First-principles data

Mn2Fe3Pt2Ni3 (P4mm) by r2SCAN+rVV10 (remark: not the ground state) -> density of electronic states g(E) within roughly 0.4 eV on either side of the Fermi level 0.718 states/eV per atom, spin polarization around the Fermi energy -56.44 %, highest spin moment of any atom 4.070 μB
D022 TaPd3 (I4/mmm) by vdW-DF3-opt1 -> density of electronic states g(E) within roughly 0.4 eV on either side of the Fermi level 0.405 states/eV per atom
Cu$_8$AgPt$_3$ (Pmmm, No. 47), $\mathrm{Pd_{Pt}}$ (next to 12 Cu), substitution level 1/12 by r²SCAN -> density of electronic states g(E) within roughly 0.4 eV on either side of the Fermi level 0.406 states/eV per atom
SnS (Amm2, No. 38), $\mathrm{Cl_{S}}$ (4-fold site), substitution level 1/12 by LDA -> density of electronic states g(E) within roughly 0.4 eV on either side of the Fermi level 0.164 states/eV per atom
SnPd$_7$P$_2$Te$_2$ (I4/mmm, No. 139), $\mathrm{Sb_{Te}}$, substitution level 1/4 by LDA (remark: doubtful: the average over energy may be far from the value at the Fermi level itself, and can even change the other way) -> density of electronic states g(E) within roughly 0.4 eV on either side of the Fermi level 0.395 states/eV per atom
Al$_8$Cu$_4$Yb (Immm, No. 71), $\mathrm{Yb_{Cu}}^{0}$, 26-site supercell by HSEsol -> density of electronic states g(E) within roughly 0.4 eV on either side of the Fermi level 0.264 states/eV per atom
1T-PtTe$_2$ by rev-vdW-DF2 -> density of electronic states g(E) within roughly 0.4 eV on either side of the Fermi level 0.378 states/eV per atom
Hf$_4$MgS$_8$ (C2/m, No. 12), $\mathrm{V_{S}}^{0}$ (site 1 of 3), 26-site supercell by HSE06 -> density of electronic states g(E) within roughly 0.4 eV on either side of the Fermi level 0.318 states/eV per atom
NbCuSe2 (P63mc), neutral Cu interstitial, 32-atom cell by r²SCAN -> density of electronic states g(E) within roughly 0.4 eV on either side of the Fermi level 0.240 states/eV per atom
SnSi$_5$C$_4$Ge$_2$ (Pm, No. 6) by PBEsol -> density of electronic states g(E) within roughly 0.4 eV on either side of the Fermi level 0.172 states/eV per atom
CoS (P$\bar{3}$m1, No. 164), $\mathrm{Ni_{Co}}$, substitution level 1/18 by r²SCAN -> density of electronic states g(E) within roughly 0.4 eV on either side of the Fermi level 0.609 states/eV per atom
CuBa$_2$O$_3$ (Immm, No. 71), $\mathrm{Ce_{Ba}}$, substitution level 1/10 by r²SCAN -> density of electronic states g(E) within roughly 0.4 eV on either side of the Fermi level 0.399 states/eV per atom
Pd$_2$F$_5$ (P$\bar{1}$, No. 2) by HISS (remark: doubtful: the result may owe much to the strain of another method's geometry) -> density of electronic states g(E) within roughly 0.4 eV on either side of the Fermi level 0.242 states/eV per atom
Hf2Zr2Se5Te3 (P3m1), neutral Se vacancy (site 5 of 5), 36-atom cell by rev-vdW-DF2 -> density of electronic states g(E) within roughly 0.4 eV on either side of the Fermi level 0.379 states/eV per atom
Al$_9$Sc$_2$Mg (P4/mmm, No. 123), $\mathrm{V_{Sc}}^{0}$, 48-site supercell by r2SCAN+D3(BJ)-ATM -> density of electronic states g(E) within roughly 0.4 eV on either side of the Fermi level 0.327 states/eV per atom
Pd$_9$MnSc$_2$ (P4/mmm, No. 123), $\mathrm{Hf_{Sc}}$, substitution level 1/4 by PBEsol -> density of electronic states g(E) within roughly 0.4 eV on either side of the Fermi level 0.730 states/eV per atom, spin polarization around the Fermi energy 8.26 %, total spin magnetic moment of the cell 8.021 μB, highest spin moment of any atom 3.819 μB
RuPtAl4 (R-3m), neutral Ru-on-Al antisite (10-fold site), 24-atom cell by PBEsol -> density of electronic states g(E) within roughly 0.4 eV on either side of the Fermi level 0.575 states/eV per atom
Ca2CuZn4Ge3 (C222), As substituting for Ge (4-fold site), 1 in 9 by PBEsol -> density of electronic states g(E) within roughly 0.4 eV on either side of the Fermi level 0.262 states/eV per atom
AlGaCu$_4$TiSc (P4/mmm, No. 123), $\mathrm{Sn_{Al}}$, substitution level 1/4 by r²SCAN -> density of electronic states g(E) within roughly 0.4 eV on either side of the Fermi level 0.300 states/eV per atom
GaNi$_8$Y$_3$ (Cm, No. 8) by SG4 -> density of electronic states g(E) within roughly 0.4 eV on either side of the Fermi level 0.791 states/eV per atom
Ga$_2$Cu$_2$Ag (P4/mbm, No. 127) by BEEF-vdW -> density of electronic states g(E) within roughly 0.4 eV on either side of the Fermi level 0.214 states/eV per atom
W$_3$NbSe$_5$Te$_3$ (P1, No. 1), $\mathrm{S_{Se}}$ (site 5 of 5), substitution level 1/10 by rev-vdW-DF2 -> density of electronic states g(E) within roughly 0.4 eV on either side of the Fermi level 0.438 states/eV per atom
LaSi (P2$_1$/m, No. 11) by HSE03 -> density of electronic states g(E) within roughly 0.4 eV on either side of the Fermi level 0.682 states/eV per atom
VInMgCl$_6$ (P312, No. 149), neutral native vanadium interstitial, 27-site supercell by r2SCAN+rVV10 -> density of electronic states g(E) within roughly 0.4 eV on either side of the Fermi level 0.274 states/eV per atom, spin polarization around the Fermi energy 99.57 %, total spin magnetic moment of the cell 11 μB, highest spin moment of any atom 2.438 μB